| Compound | Space group | Functional | Result |
|---|---|---|---|
| MnRhPt6 | P4/mmm | r2SCAN | mean Bader charge on manganese atoms 1.13 e; mean Bader charge on rhodium atoms 0.32 e; mean Bader charge on platinum atoms -0.24 e |
| Y3BC3 | Cmcm | r2SCAN | mean Bader charge on yttrium atoms 1.84 e; mean Bader charge on boron atoms 1.62 e; mean Bader charge on carbon atoms -2.38 e |